We ran PBEsol ΔSCF on r2SCAN+rVV10 geometries on a C atom (bonded to 3 F and C; one of 2 alike) of intact adsorbed hexafluoroacetylacetone (enol) on TiN(111) with a complete O monolayer at the would-be N positions and 1/3 ML of H bound to O (coverage 1.08 per nm²) (remark: not checked against measurements; an idealized termination; a bond of the surface opens) and found that its core-level C 1s binding-energy shift (relative to C bonded to 3 F and C in gaseous Hhfac, a mean over 2 such atoms, after adding the adsorbate-free surface's work function) is -3.54 eV. We ran r2SCAN on HSE06 geometries on Mn on Hf's site in HfZrO4 (Pc) (polar orthorhombic phase, Hf and Zr in alternate (001) planes, charge -2, spin 5/2, about C1 symmetry, nucleus: Zr with 7 O at 2.06 to 2.26 Å, 3.43 Å from the atom with the most spin) (remark: hardly checked against measurements for such a metal; the isotropic part is numerically unsure by about 3 MHz; the isotropic part lacks core polarization; in a test radical the isotropic part was over 25% off the all-electron value) and found that its ⁹¹Zr Fermi contact term A_iso is -0.22 MHz.